IrPd intermetallic in No. 123 by PET-OMat-S (machine-learned potential) => energy of mixing from Pd and Ir in the Fm-3m structure 170.7 meV/atom